DFT results

Crystal & System & Method & Remark & E$_{ad}$ (negative values indicate attraction to the surface) [eV] \\
\hline
MoCl$_{5}$/monoclinic HfO$_{2}$($\bar{1}$11) adsorption system, bare surface & molecular adsorption, coverage 0.76 nm⁻² & r2SCAN+rVV10 & not checked against measurements; at best metastable, as a reacted form is lower in r2SCAN+rVV10 & -3.59 \\